Crystal; Symmetry; System; Functional; Bader charge of one O atom 1.3 Å from the defect center [e]; Bader charge of one O atom 1.5 Å from the defect center [e]; Bader charge of one O atom 2.6 Å from the defect center [e]; Mean Bader charge per atom for 2 O atoms lying 2.8 Å from the defect center [e]; Bader charge of one Ga atom 2.8 Å from the defect center [e]; Bader charge of one Ga atom 2.9 Å from the defect center [e]
monoclinic InGaZnO4; P2/m, #10; Li_Zn–Sn_Ga complex, row-ordered Ga/Zn, charge state 0; r²SCAN; -1.31; -1.30; -1.32; -1.31; 1.92; 1.93